Calculated properties

| Formula | Symmetry | System | Functional | Volume [Å³/atom] |
|---|---|---|---|---|
| lithium aluminum fluoride Li3AlF6 | R3 | - | PBE0 | 9.4 |
| intermetallic La5Os2Bi | I4/mcm | non-spin-polarized | PBE | 29.7 |
| lithium strontium magnesium fluoride Li2SrMgF6 | R3 | - | HSE06 | 11.5 |
| YScPd2 | Fm-3m | - | r2SCAN | 19.7 |
| CeRu3Si2 | P6/mmm | - | r2SCAN | 16.3 |
| intermetallic LiMn2Al | Fm-3m | - | r2SCAN | 14.6 |
| cesium copper sulfide CsCuS | P6_3/mmc | - | r2SCAN+rVV10 | 24.8 |
| yttrium nickel germanide YNiGe | Pnma | - | r2SCAN | 17.6 |